We ran r2SCAN on TiNb5Ir2 [P-4m2] and found that its plasma frequency along the a axis is 4.1 eV and its ħω_p,c is 4.3 eV.
We ran r2SCAN on NiPd2Zn3 [P4/mmm] and found that its plasma frequency along the a axis is 5.9 eV and its ħω_p,c is 7.5 eV.
We ran r2SCAN on CaGa2 [P6_3/mmc] and found that its plasma frequency along the a axis is 2.1 eV and its ħω_p,c is 1.5 eV.
We ran r2SCAN on GeSbTe3 [R3m] and found that its plasma frequency along the a axis is 4.0 eV and its ħω_p,c is 2.5 eV.
We ran r2SCAN on Zr2Pd2CuAgIn2 [P-4m2] and found that its plasma frequency along the a axis is 3.7 eV and its ħω_p,c is 3.5 eV.
When ZrRh [Pnma] is calculated with r2SCAN, the free-carrier plasma frequency is 3.1 eV, the Fermi-surface rms of the electron group velocity is 0.43 ×10⁶ m/s, the logarithmic average phonon frequency ω_log is 14 meV, the Allen–Dynes root-mean-square phonon frequency ω_2 is 16 meV, the EPC constant λ × second moment of the phonon energy ⟨ω²⟩ is 70 meV² and the energy below which phonons contribute 50% of the EPC constant λ is 14 meV.
When NiAs-type PtBi is calculated with r2SCAN, the plasma frequency along the a axis is 7.5 eV and the ħω_p,c is 6.5 eV.
We ran r2SCAN on Cu3Au-type ScIr3 and found that its free-carrier plasma frequency is 6.4 eV, its Fermi-surface rms of the electron group velocity is 0.45 ×10⁶ m/s, its N_↑(E_F) + N_↓(E_F) is 1.19 per eV per atom, its EPC constant λ is 0.87, its transport e-ph coupling strength (λ_tr) is 0.89 and its phonon energy at which the cumulative transport electron-phonon coupling reaches half its total is 14 meV.
When Co4Al3Si [P4/mmm] is calculated with PBEsol, the plasma frequency of the majority-spin carriers is 3.3 eV, the majority-spin electronic density of states N_↑(E_F) is 0.29 per eV per atom, the majority-spin electron–phonon coupling constant λ is 0.27, the transport e-ph coupling strength of majority-spin electrons is 0.29, the spin-resolved plasma frequency (minority channel) is 2.3 eV and the minority-spin density of states at the Fermi level is 0.18 per eV per atom.
When L12 NbRu3 [Pm-3m] is calculated with r2SCAN, the free-carrier plasma frequency is 8.1 eV, the Fermi-surface rms of the electron group velocity is 0.61 ×10⁶ m/s, the logarithmic average phonon frequency ω_log is 17 meV, the Allen–Dynes root-mean-square phonon frequency ω_2 is 18 meV, the EPC constant λ × second moment of the phonon energy ⟨ω²⟩ is 270 meV² and the energy below which phonons contribute 50% of the EPC constant λ is 17 meV.
When CsCl-type CaPd [Pm-3m] is calculated with r2SCAN, the free-carrier plasma frequency is 4.8 eV, the Fermi-surface rms of the electron group velocity is 0.76 ×10⁶ m/s, the logarithmic average phonon frequency ω_log is 9.3 meV, the Allen–Dynes root-mean-square phonon frequency ω_2 is 14 meV, the EPC constant λ × second moment of the phonon energy ⟨ω²⟩ is 28 meV² and the energy below which phonons contribute 50% of the EPC constant λ is 8.2 meV.
When AlTi4N3 [P6_3/mmc] is calculated with r2SCAN, the free-carrier plasma frequency is 1.7 eV, the Fermi-surface rms of the electron group velocity is 0.30 ×10⁶ m/s, the logarithmic average phonon frequency ω_log is 36 meV, the Allen–Dynes root-mean-square phonon frequency ω_2 is 44 meV, the EPC constant λ × second moment of the phonon energy ⟨ω²⟩ is 240 meV² and the energy below which phonons contribute 50% of the EPC constant λ is 33 meV.